Computed values

We ran vdW-DF-cx on the (101) surface of AgF2 in I4/mcm (3.7 Å film) and found that its γ_surf is 0.42 J/m2. We ran MACE-MPA-0 (machine-learned potential) on the (001) facet of thenardite-type Cd2SiO4 (8.9 Å thick) and found that its γ_surf is 0.75 J/m2.